Computed values

PBE run on In5Al2Sb7 (R3m) finished: density = 5.074 g/cm³, mean distance to the nearest neighbour = 2.792 Å, lattice constant a = 4.608 Å, lattice constant c = 79.03 Å, mean distance from the Al site to its 4 nearest neighbours = 2.758 Å
r²SCAN+rVV10 run on Ta6GeSi (Pm-3) (remark: doubtful: it includes the strain energy of another functional's geometry) finished: formation energy = -0.25 eV per atom